Simulation summary

monoclinic NiP2(001) surface (C2/c, #15), P-terminated, with Ni beneath, from the bulk band edges
functional: r2SCAN
ionization potential: 5.45 eV

ordered SrSe0.75S0.25 (P4/mmm, #123), Se-on-S antisite defect, in the growth that favours it most
functional: r²SCAN+rVV10 with HSE06 band edges
formation energy with Fermi level in mid gap: -0.09 eV

h-BN (P63/mmc, #194), complex formed by a B-on-N antisite defect and B-site Mg
functional: r2SCAN
remark: B_N–Mg_B(-3) has rearranged away from the named sites; B_N–Mg_B(-3) may not be converged
transition level above valence band (-1/-3): 4.57 eV

Cu1 La1 S2 (P21/c, #14), La-site Zr
functional: r²SCAN with HSE06 band edges
remark: further charges may be stable
emission width at 300 K (hole capture at charge 0): 0.26 eV

Cl9 Cs3 Nb2(10-10) surface (P63/mmc, #194), terminated by a half-occupied layer of CsCl, with 2 Cl, CsNb, Cl, 2 Cl, Cl, CsNb, 2 Cl and CsCl beneath
functional: r²SCAN+rVV10
outer atoms move out from slab middle (Cl): -0.01 Å
outer atoms move out from slab middle (Cs): -0.09 Å

pyrochlore Y2Ge2O7, O vacancy defect, site 48f at 0.42 0.12 0.12
functional: r²SCAN with HSE06 band edges
remark: further charges may be stable
emission width at 300 K (hole capture at charge 0): 0.72 eV

Ca2 Pb1 (Pnma, #62), Ca vacancy defect, site 4c at 0.16 0.25 0.57, in the growth that favours it most
functional: r²SCAN with HSE06 band edges
remark: further charges may be stable
formation energy with Fermi level in mid gap: 0.68 eV

corundum Al2O3, diffusion of O-site N via O vacancies, q = -1
functional: r2SCAN
remark: At the highest saddle the closed shell isn't the lowest electronic state
migration barrier (in all three dimensions): 5.17 eV
top of the highest hop in which the guest moves: 4.58 eV

Ba4 Sb4 Ti1 (P42/nmc, #137), Ti-site Ta
functional: HSE06
remark: further charges may be stable
transition level above valence band (+1/0): 1.06 eV
transition level below conduction band (+1/0): 0.03 eV

Mo1 S1 Se1 (P-3m1, #164), hole self-trapping
functional: r²SCAN+rVV10
remark: no self-trapped carrier was found
trapping energy: 0.00 eV

thoreaulite (SnTa2O6), neutral O vacancy defect, site 8f at 0.07 0.08 0.59, O-rich
functional: r2SCAN
unrelaxed formation energy: 5.96 eV
change of net moment: 0.0 μB

beta-TeO2 (Pbca), N on O's site, site 8c at 0.14 0.17 0.97
functional: r²SCAN+rVV10 with HSE06 band edges
transition level above valence band (0/-1): 1.00 eV
transition level below conduction band (0/-1): 2.29 eV

Si1 Y1(0110) surface (P21/m, #11), Si-terminated, with Y beneath
functional: r2SCAN
tensile surface stress averaged over directions: 1.3 N/m

Ag1 La1 S1 Se2 Sr1 (Cmcm, #63), S-site N, in the growth that favours it most
functional: r²SCAN+rVV10 with HSE06 band edges
remark: further charges may be stable
formation energy with Fermi level in mid gap: 3.57 eV

BaGa2H2 (P-3m1), (10-11) surface, ending in Ga over Ba
functional: r2SCAN
work function: 2.95 eV

Ag1 Te1 Tl1 (Pnma, #62), Ag self-interstitial, in the growth that favours it most
functional: r²SCAN+rVV10 with HSE06 band edges
formation energy with Fermi level in mid gap: 0.73 eV